DFT results

r2SCAN+rVV10 shifted to the HSE06 gap run on CuRb2S4V (Fddd) finished: refractive index n (λ → ∞) = 2.26, clamped-ion dielectric permittivity ε(∞) = 5.10, refractive index at a wavelength of 589 nm = 2.50, Δn(λ → ∞) = 0.278, optical birefringence at 589 nm = 0.392, direct absorption onset at α = 1 μm⁻¹ = 2.60 eV
r2SCAN shifted to the HSE06 gap run on tetragonal YOF (P4/nmm) finished: refractive index n (λ → ∞) = 1.76, clamped-ion dielectric permittivity ε(∞) = 3.10, refractive index at a wavelength of 589 nm = 1.78, Δn(λ → ∞) = 0.036, optical birefringence at 589 nm = 0.040, Abbe number V_d = 58 [experimental value: refractive index 1.682 (tetragonal, at 589 nm, least principal value)]
r2SCAN+U shifted to the HSE06 gap run on MgO8Ti3Zn2 (C2/m) finished: refractive index n (λ → ∞) = 2.28, clamped-ion dielectric permittivity ε(∞) = 5.21, refractive index at a wavelength of 589 nm = 2.42, Δn(λ → ∞) = 0.363, optical birefringence at 589 nm = 0.667, direct absorption onset at α = 1 μm⁻¹ = 1.76 eV
r2SCAN shifted to the HSE06 gap run on NaO5SnV (C2/c) finished: refractive index n (λ → ∞) = 1.93, clamped-ion dielectric permittivity ε(∞) = 3.73, refractive index at a wavelength of 589 nm = 1.98, Δn(λ → ∞) = 0.076, optical birefringence at 589 nm = 0.085, Abbe number V_d = 25
r2SCAN+rVV10 shifted to the HSE06 gap run on Br2C3O3Ru (C2/m) finished: refractive index n (λ → ∞) = 1.96, clamped-ion dielectric permittivity ε(∞) = 3.84, refractive index at a wavelength of 589 nm = 2.03, Δn(λ → ∞) = 0.084, optical birefringence at 589 nm = 0.109, Abbe number V_d = 20
r2SCAN+U+rVV10 shifted to the HSE06 gap run on Br12Cs4Mn3Tl (Im-3m) finished: refractive index n (λ → ∞) = 2.27, clamped-ion dielectric permittivity ε(∞) = 5.17, refractive index at a wavelength of 589 nm = 1.57, direct absorption onset at α = 1 μm⁻¹ = 1.01 eV, calculated absorption onset energy minus bandgap = 0.48 eV, direct absorption onset at α = 10 μm⁻¹ = 1.35 eV
r2SCAN+rVV10 shifted to the HSE06 gap run on Br2CdH6N2 (C2/m) finished: refractive index n (λ → ∞) = 1.77, clamped-ion dielectric permittivity ε(∞) = 3.12, refractive index at a wavelength of 589 nm = 1.80, Δn(λ → ∞) = 0.077, optical birefringence at 589 nm = 0.083, Abbe number V_d = 35
r2SCAN shifted to the HSE06 gap+SOC run on Br8Cs3Mg2Tl (P-3m1) finished: refractive index n (λ → ∞) = 1.73, clamped-ion dielectric permittivity ε(∞) = 3.01, refractive index at a wavelength of 589 nm = 1.77, Δn(λ → ∞) = 0.051, optical birefringence at 589 nm = 0.056, Abbe number V_d = 26
r2SCAN shifted to the HSE06 gap run on BaY6Si3B6O24F2 (P3m1) finished: refractive index n (λ → ∞) = 1.75, clamped-ion dielectric permittivity ε(∞) = 3.05, refractive index at a wavelength of 589 nm = 1.76, Δn(λ → ∞) = 0.022, optical birefringence at 589 nm = 0.023, Abbe number V_d = 71
r2SCAN shifted to the HSE06 gap run on clinohedrite (CaZnSiO4·H2O) finished: refractive index n (λ → ∞) = 1.65, clamped-ion dielectric permittivity ε(∞) = 2.73, refractive index at a wavelength of 589 nm = 1.67, Δn(λ → ∞) = 0.005, optical birefringence at 589 nm = 0.005, Abbe number V_d = 63 [experimental value: refractive index 1.667 (clinohedrite, at 589 nm, single value for biaxial crystal), size of the birefringence 0.007 (clinohedrite, single crystal, at 589 nm)]
r2SCAN+rVV10 shifted to the HSE06 gap run on BaKS4U (I4mm) finished: refractive index n (λ → ∞) = 2.31, clamped-ion dielectric permittivity ε(∞) = 5.35, refractive index at a wavelength of 589 nm = 2.55, Δn(λ → ∞) = 0.044, optical birefringence at 589 nm = 0.021, direct absorption onset at α = 1 μm⁻¹ = 2.41 eV
r2SCAN+rVV10 shifted to the HSE06 gap run on BiBr6CaNa (P-31c) finished: refractive index n (λ → ∞) = 1.99, clamped-ion dielectric permittivity ε(∞) = 3.97, refractive index at a wavelength of 589 nm = 2.07, Δn(λ → ∞) = 0.026, optical birefringence at 589 nm = 0.029, Abbe number V_d = 17